Calculations on aqueous [Au(CH4N2S)(H2O)]⁺ (linear, singlet, ligand bound by 1 S; ligand, in any protonation state: thiourea) with ωB97M-V/SMD//B3LYP-D4 with no outer waters yield a HOMO energy of -9.312 eV, a LUMO energy (may be a diffuse state) of 0.464 eV, a continuum solvation energy of -272.6 kJ/mol and a dipole moment (about the center of mass) of 5.64 D.
With ωB97M-V/SMD//B3LYP-D4 with no outer waters, we obtain for [Au(C₂O₄)(OH)(H₂O)]⁰(aq) (square planar, singlet, ligand bound by 2 carboxyl O; ligand, in any protonation state: oxalate) a HOMO energy of -10.618 eV, a LUMO energy (may be a diffuse state) of -1.427 eV, a continuum solvation energy of -144.2 kJ/mol and a dipole moment of 14.48 D.
Calculations on aqueous [Zn(NO2)(H2O)4]⁺ (distorted octahedral, singlet, ligand bound by 2 O; ligand, in any protonation state: nitrite) with ωB97M-V/SMD//B3LYP-D4 with no outer waters yield a HOMO energy of -10.199 eV, a LUMO energy (may be a diffuse state) of 0.422 eV, a continuum solvation energy of -397.3 kJ/mol and a dipole moment (about the center of mass) of 16.43 D.
Calculations on aqueous [Cd(C3H4N2)(H2O)5]²⁺ (octahedral, singlet, ligand bound by 1 ring N, protonated at ring N; ligand, in any protonation state: imidazole) with ωB97M-V/SMD//B3LYP-D4 with no outer waters yield a HOMO energy of -9.363 eV, a LUMO energy (may be a diffuse state) of 0.311 eV, a continuum solvation energy of -816.9 kJ/mol and a dipole moment (about the center of mass) of 5.15 D.
Calculations on [In(C₂H₆O₇P₂)(OH)(H₂O)₃]⁰(aq) (octahedral, singlet, ligand bound by 2 phosphoryl O, protonated at alcohol O and phosphoryl O ×2; ligand, in any protonation state: 1-hydroxyethane-1,1-diphosphonate) with ωB97M-V/SMD//B3LYP-D4 with no outer waters yield a HOMO energy of -9.692 eV, a LUMO energy (may be a diffuse state) of 0.173 eV, a continuum solvation energy of -349.6 kJ/mol and a dipole moment of 29.36 D.
Calculations on the [CrCl₆]³⁻ anion in water (octahedrally coordinated, quartet spin state) with ωB97M-V/SMD//B3LYP-D4 with no outer waters yield a HOMO energy of -8.604 eV, a LUMO energy (may be a diffuse state) of 0.259 eV, a continuum solvation energy of -1494.3 kJ/mol and a dipole moment (about the center of mass) of 0.01 D.
Calculations on [MoO(NH₂OH)(OH)₃]⁰(aq) (distorted square pyramidal, doublet, ligand bound by 1 O on N, protonated at amine N; ligand, in any protonation state: hydroxylamine) with ωB97M-V/SMD//B3LYP-D4 with no outer waters yield a HOMO energy of -8.893 eV, a LUMO energy (may be a diffuse state) of 0.126 eV, a continuum solvation energy of -137.4 kJ/mol and a dipole moment of 12.09 D.
Calculations on aqueous [Ga(NH2OH)(OH)(H2O)4]²⁺ (octahedral, singlet, ligand bound by 1 O on N, protonated at amine N; ligand, in any protonation state: hydroxylamine) with ωB97M-V/SMD//B3LYP-D4 with no outer waters yield a HOMO energy of -11.165 eV, a LUMO energy (may be a diffuse state) of 0.255 eV, a continuum solvation energy of -912.9 kJ/mol and a dipole moment (about the center of mass) of 1.66 D.
Calculations on [ScF₅(H₂O)]²⁻(aq) (singlet state, octahedral geometry) with ωB97M-V/SMD//B3LYP-D4 with no outer waters yield a HOMO energy of -11.091 eV, a LUMO energy (may be a diffuse state) of 0.857 eV, a continuum solvation energy of -929.3 kJ/mol and a dipole moment (about the center of mass) of 8.48 D.
Calculations on aqueous [SiO(C3H4O3)(OH)2]²⁻ (tetrahedral, singlet, ligand bound by 1 alcohol O; ligand, in any protonation state: L-lactate) with ωB97M-V/SMD//B3LYP-D4 with no outer waters yield a HOMO energy of -9.223 eV, a LUMO energy (may be a diffuse state) of 0.943 eV, a continuum solvation energy of -851.7 kJ/mol and a dipole moment (about the center of mass) of 7.76 D.
Calculations on [Mg(C₂H₄O₇P₂)(H₂O)₄]²⁻(aq) (octahedral, singlet, ligand bound by 2 phosphoryl O, protonated at alcohol O; ligand, in any protonation state: 1-hydroxyethane-1,1-diphosphonate) with ωB97M-V/SMD//B3LYP-D4 with no outer waters yield a HOMO energy of -9.028 eV, a LUMO energy (may be a diffuse state) of 0.613 eV, a continuum solvation energy of -1091.2 kJ/mol and a dipole moment (about the center of mass) of 27.52 D.
Calculations on aqueous [CoCl5(H2O)]²⁻ (octahedral, singlet) with ωB97M-V/SMD//B3LYP-D4 with no outer waters (remark: a closed shell was kept, though an open one is lower; a species may have a lower form) yield a HOMO energy of -8.762 eV, a LUMO energy (may be a diffuse state) of -0.394 eV, a continuum solvation energy of -726.9 kJ/mol and a dipole moment (about the center of mass) of 6.83 D.